When the (11-20) face of wurtzite aluminium nitride (4.7 Å film) is calculated with PBEsol, the mean nearest-neighbour distance is 1.826 Å, the extent of the slab's atomic coordinates along the surface normal is 3.116 Å and the shortest nearest-neighbor distance is 1.798 Å.
When LaMnRuSi2 (I-4m2, no. 119) is calculated with PET-OMat-S (machine-learned potential), the stiffness matrix element C44 is 85.55 GPa, the VRH Poisson's ratio is 0.249, the longitudinal sound velocity v_l (polycrystalline) is 5.594 km s⁻¹, the transverse acoustic velocity v_T in polycrystalline form is 3.233 km s⁻¹ and the elastic Debye temperature θ_D is 410.5 K.
We ran PW91 on L10 CuNi (remark: doubtful: it includes the strain energy of another functional's geometry) and found that its mixing enthalpy (reference states: Cu and Ni, both in space group Fm-3m) is 48.21 meV/atom.
When In2Ga2AlAs5 (R3m, no. 160) is calculated with PBE, the cell volume per atom is 26.0 A^3/atom.
We ran PBEsol on a neutral vacancy on the bismuth sublattice in a sheet of BiSbTe3 (20-atom cell) (remark: doubtful: the moment doesn't fit the electron count, so bands are partly filled on this k-mesh) and found that its net μ_spin per cell is 0.677 Bohr magnetons and its maximum local spin moment is 0.042 Bohr magnetons.
We ran PBE on phosphorus on the oxygen site in SrHfCO (R3m, no. 160) (1 in 7) (remark: doubtful) and found that its net μ_spin per cell is 0.411 Bohr magnetons and its maximum local spin moment is 0.044 Bohr magnetons.
We ran r2SCAN on a neutral Si vacancy in Li15Si4 (I-43d) (38-atom cell) and found that its electronic DOS in a window of about ±0.4 eV centered on the Fermi energy is 0.143 states/eV per atom.
When zinc tungsten oxide (P2/c, no. 13) is calculated with PBE, the shortest nearest-neighbor distance is 1.811 Å.
We ran r2SCAN on the (111) face of c-elemental silicon (12.6 Å film, hydrogen-capped) and found that its electron affinity χ is 3.74 eV.
When the (010) surface of GeSiO4 (P21/c) (6.5 Å film) is calculated with HSE06@PBE, the calculated minimum direct band gap is 4.884 eV.
We ran r2SCAN on Si4C3Ge (Amm2, no. 38) and found that its unit-cell parameter a is 3.207 Å, its cell parameter along the b axis is 6.663 Å and its c lattice constant is 9.443 Å.
We ran PBE+D3(BJ) on magnesium on the antimony site (3-fold site) in Sb2SSeI2 (Pmn21, no. 31) (1 in 8) and found that its ΔE_sub is -0.85 eV.
We ran r2SCAN on the (010) face of Ga2AlAs3 (Imm2, no. 44) (6.0 Å film) and found that its IP is 5.50 eV.
When a free-standing 2D crystal of GeSb2Se4 (R3m, no. 160) (1 layer) is calculated with LDA (remark: doubtful: the gap is so narrow that the bands may be crossed or inverted), the calculated band gap is 0.04 eV.
When a free-standing 2D crystal of dithallium oxide is calculated with r2SCAN, the unit-cell parameter a is 3.530 Å and the thickness between the outermost atoms is 3.030 Å.
When AlIn3N4 (P-43m, no. 215) is calculated with PBE+D2, the energy of mixing ΔE_mix (reference states: InN and AlN, both in space group F-43m) is 37.78 meV/atom.